DFT results

HSE06 on r2SCAN+rVV10 geometries run on perovskite SrTiO3 with 1 Hf for Ti in 4 formula units, (001) film at -2% biaxial strain, space group P4 (remark: not checked against measurements; for one orientation of the dopants) finished: calculated band gap = 3.7 eV
harmonic transition-state theory on optB88-vdW//rev-vdW-DF2 run on elementary step WCl2* + H* → WCl* + HCl* on W(110) (remark: the same calculation in rev-vdW-DF2 missed its lab check on barriers; only an estimate, as no saddle converged) finished: log10 of the forward rate coefficient in s⁻¹ per surface site at 200 °C, for unit coverages of the reactants = -13.4, log10 of the forward rate coefficient in s⁻¹ per surface site at 300 °C, for unit coverages of the reactants = -8.3, log10 of the forward rate coefficient in s⁻¹ per surface site at 400 °C, for unit coverages of the reactants = -4.7, log10 of the reverse reaction rate per site in s⁻¹ at unit coverages and 300 °C = 10.8
PBEsol ΔSCF on r2SCAN geometries run on InP, oxygen-on-phosphorus substitution (O_P), charge +1, atom: P with 4 In at 2.56 to 2.59 Å, 4.1 Å from the defect (remark: such values missed their lab check, which had only other elements; one k-point can split like atoms by about 0.3 eV) finished: P 2p BE shift vs. pristine crystal = 0.24 eV
LAK on r2SCAN geometries run on low-density a-InGaZnO4 model with ρ = 5.53 g·cm⁻³, O atom (bonded to 2 In and 1 Zn at 1.90 to 2.16 Å), non-defective cell, melt-quench realization 4 (remark: such values missed their lab check; a learned potential made the glass) finished: oxygen-17 quadrupolar coupling C_Q = 4.46 MHz
r2SCAN+rVV10 run on initially bare Si0.5Ge0.5(100), with buckled dimers (p(2×2)), after adsorbing 6.5 F per nm², removal of one surface atom as GeF4(g), 1.23 nm² supercell (remark: not checked against measurements; a rebuilt layer, which a real surface needn't reach; an upper bound; one random arrangement of the alloy) finished: energy cost of removal at the easiest site found, with any ligands abstracted from the surface = 6.16 eV
RPBE//r2SCAN+rVV10 run on TiN(111) with a full monolayer of O at the next-layer N lattice sites and 1/3 ML H bonded to O, reaction O-H* + HfCp(NMe2)3 → O-Hf(C5H5)(NMe2)2* + HNMe2 (with further changes of bonds; HfCp(NMe2)3 = (cyclopentadienyl)tris(dimethylamido)hafnium), surface cell area 0.93 nm² (remark: not checked against measurements; other bonds change too; the gaseous product is hardly bound there) finished: reaction energy to the adsorbed products, relative to the separated reactants = 0.92 eV
transition-state theory on rev-vdW-DF2 run on a single Zn adatom on bare α-quartz SiO2(0001), closed by siloxane bridges (remark: the same calculation in r2SCAN+rVV10 missed its lab check on barriers; the prefactor is assumed, and may be tenfold off; only a scale, as the barrier is under 3 kT) finished: single-path hopping rate in the second most favourable direction at 25 °C = 3.1e+12 s⁻¹, single-path hopping rate in the second most favourable direction at 100 °C = 4.4e+12 s⁻¹, single-path hopping rate in the second most favourable direction at 250 °C = 7.3e+12 s⁻¹, single-path hopping rate in the second most favourable direction at 400 °C = 1e+13 s⁻¹
ωB97M-V without VV10//ωB97X-D3(BJ) run on gaseous SiMe(SH), name: methyl(sulfanyl)silicon (remark: not checked against measurements) finished: average static electronic dipole polarizability = 10.2 Å³
r2SCAN+rVV10 run on Ca and Hf co-doped wurtzite GaN (8.33% and 8.33% of cation sites, respectively), (0001) growth plane, +2% biaxial strain, disorder represented by a single quasi-random Ga40Ca4Hf4N48 supercell (remark: the same calculation in HSE06 missed its lab check) finished: calculated band gap (counting any defect levels) = 1.9 eV
r2SCAN+rVV10//rev-vdW-DF2 run on reaction SiH2Br* → SiHBr* + H* on Si-terminated ZrSi2(021) (axes c < a < b) (remark: not checked against measurements) finished: ΔEr (each adsorbed species calculated separately) = -0.41 eV
r²SCAN run on amorphous mixed oxide of indium, gallium and zinc in the atomic proportions 1:1:4, In atom (bonded to 5 O; 3.77 Å from the defect) at an O vacancy (charge +2; the missing O was bonded to 1 In, 1 Ga and 1 Zn; nearest metals Ga at 1.9 Å, In at 2.1 Å, Zn at 2.3 Å, Zn at 3.2 Å and Zn at 3.3 Å) (remark: not checked against measurements; a learned potential made the glass; includes a lasting rearrangement of the glass; without the cell's charged background, about 0.2 eV higher per unit of positive charge; with the core hole its sign may differ) finished: initial-state contribution to the In 1s binding energy shift from the average over In atoms in the defect-free film = -0.01 eV, initial-state In 1s core-level binding energy shift relative to the same atom in the defect-free structure = -0.18 eV
rev-vdW-DF2 run on bulk solid WSF4, chain structure, space group Pca21, 8 formula units per primitive cell finished: mass per unit volume = 4.435 g/cm3, length of the shortest crystallographic axis = 5.348 angstrom, intermediate unit cell dimension = 9.617 angstrom, largest lattice constant = 16.997 angstrom, lowest optical phonon frequency at Γ = 12 cm⁻¹
optB88-vdW//rev-vdW-DF2 run on Ir(CH2CHCH2)3 adsorbed on the Ir (211) facet (remark: the same calculation in rev-vdW-DF2 missed its lab check on binding energies) finished: adsorption free energy in the harmonic approximation at 200 °C and 10 Pa = -3.90 eV, adsorption free energy in the harmonic approximation at 300 °C and 10 Pa = -3.58 eV, adsorption free energy in the harmonic approximation at 400 °C and 10 Pa = -3.27 eV
r2SCAN+rVV10 run on Ca and Si co-doped wurtzite AlN (8.33% and 8.33% of cation sites, respectively), (0001) growth plane, -2% biaxial strain, disorder represented by a single quasi-random Al40Ca4Si4N48 supercell (remark: not checked against measurements) finished: a-axis length = 3.078 angstrom, lattice parameter c = 5.099 angstrom
ωB97M-V//r2SCAN+rVV10 run on amorphous Si3N4 surface with 4.3 NH2 nm⁻² and 4.3 NH nm⁻², reaction N-H* + SiHCl3 → N-SiHCl2* + HCl, surface cell area 1.16 nm² (remark: r2SCAN+rVV10 missed its lab check on barriers; its edge-sharing tetrahedra may be unusually reactive; one patch of a glass that a learned potential made; the slab has a lower form) finished: transition-state level, with the zero of energy at the separated reactants = -0.33 eV
optB88-vdW//rev-vdW-DF2 run on elementary step cyclo[CCCHCHCH]* ⟶ CCHCHCHC* on the Si-terminated (10-12) facet of TaSi2 (remark: not checked against measurements; the surface itself rearranges) finished: ΔEr (each adsorbed species calculated separately) = -0.02 eV
HSE06 on r2SCAN geometries run on heavily phosphorus-doped 3C-SiC (F-43m, doping concentration 3.0×10²¹ cm⁻³, 6.25% Si-site substitution), neutral dopants in a periodic supercell, undoped r2SCAN lattice parameters, without SOC (remark: this method missed its lab check) finished: calculated change in Eg with doping (host-like valence edge to host-like conduction edge) = -0.077 eV
scalar-relativistic r2SCAN run on pair of neutral O and K atoms in vacuum, putative electronic ground state finished: energy gap between the two lowest electronic configurations found at 0.15 Å = 0.45 eV, energy gap between the two lowest electronic configurations found at 0.2 Å = 0.20 eV, energy gap between the two lowest electronic configurations found at 0.25 Å = 0.34 eV, energy gap between the two lowest electronic configurations found at 0.3 Å = 0.19 eV, energy gap between the two lowest electronic configurations found at 0.35 Å = 0.60 eV, energy gap between the two lowest electronic configurations found at 0.45 Å = 0.76 eV
CCSD(T)//ωB97X-D3(BJ) run on dissociative electron ionisation of isolated Se(SH) (products: Se⁺, SH, 2 e⁻) (remark: not checked against measurements) finished: thermochemical threshold at 0 K = 12.19 eV
ωB97M-V/SMD//B3LYP-D4 run on second transition state in the aqueous cleavage of the Si-N bond of SiF3-N(SiH3)2 (a cluster model of silicon nitride) by F⁻, 3 further explicit waters, etchant at 1 mol/L, associative path; at this point: Si-O forms finished: WBI of the Si–N bond to the leaving group = 0.69, IAO atomic charge at the Si centre = 1.97 e, intrinsic atomic orbital (IAO) charge of the departing nitrogen = -1.33 e, Wiberg index for the partially formed Si-O bond = 0.09
transition-state theory with Eckart tunneling on ωB97M-V//ωB97X-D3(BJ) run on SiH3N(CH3)2 + HI → SiH2IN(CH3)2 + H2 (gas-phase protonolysis) (remark: this method missed its lab check on rates) finished: log₁₀ reaction probability per collision (100 °C, high-pressure limit) = -19.5, log₁₀ reaction probability per collision (200 °C, high-pressure limit) = -16.2, log₁₀ reaction probability per collision (300 °C, high-pressure limit) = -14.1, log₁₀ reaction probability per collision (400 °C, high-pressure limit) = -12.6
transition-state theory on RPBE with r2SCAN+rVV10's prefactor run on a single Au adatom on Au(111) under 1.5% of biaxial tension (remark: not checked against measurements) finished: hopping rate per path in the easiest direction at 25 °C = 9.4e+09 s⁻¹, hopping rate per path in the easiest direction at 100 °C = 2.6e+10 s⁻¹
harmonic transition-state theory on optB88-vdW//rev-vdW-DF2 run on formation of SiH3* and H* from SiH4* on the Co/Si-terminated CoSi(100) slab with Co preadsorbed at an areal density of 20.5 nm⁻², supercell area of 1.17 nm² (remark: the same calculation in rev-vdW-DF2 missed its lab check on clean surfaces' barriers; the barrier may be too low, as DFT didn't follow the whole path) finished: log10 of the reaction probability per gas-surface collision at 300 °C = 0.0
LAK run on C on O's site in a stack of amorphous HfO2 between TaN(001) electrodes with 4.8 more O per nm², 2.0 Å from the electrode's outer plane at interface 1, at a site bonded to 2 Hf + 1 Ta, 8.0×10¹³ per cm² (remark: one site in one model; not checked against measurements) finished: formation energy at the electrode Fermi level, referenced to graphite and molecular O2 = 5.94 eV